orthorhombic Ni2Si (space group #62), vanadium-on-nickel substitution, most stable of the symmetry-inequivalent sites, chemical-potential limits from the pure elements or the onset of spontaneous vacancies, other compounds neglected by optB86b-vdW on r2SCAN geometries (remark: not checked against measurements) → solution energy of V under Ni-rich conditions, relative to bulk V 0.65 eV, solution energy of V under Si-rich conditions, relative to bulk V -0.16 eV
added Ge atom in a-La2O3, q = +4, midgap Fermi level, mean over the most stable site in each supercell by DD-PBE0 on r2SCAN geometries (remark: not checked against measurements; a learned potential made the glass; the glass settled further in some cells; this method may prefer other sites) → insertion energy relative to an isolated Ge atom -4.80 eV
added Rh atom in a-GeSe2, charge state 0, averaged over the lowest-energy site in each cell by DD-PBE0 on r2SCAN geometries (remark: not checked against measurements; a learned potential made the glass; the guest binds to a flaw of the glass in some cells; an electronic state is unsure) → insertion energy relative to an isolated Rh atom -5.73 eV
hexagonal Ta2AlC (space group #194), F trapped at a vacancy of Ta, F with 3 Al and 1 Ta neighbors, including Ta vacancy formation, chemical potentials from gaseous F2 for F and the pure element for Ta by PBEsol on rescaled r2SCAN geometries (remark: not checked against measurements) → E_sol (no ZPE) 0.59 eV, solution energy with zero-point vibrational energy (ZPVE) evaluated at the r2SCAN level 0.60 eV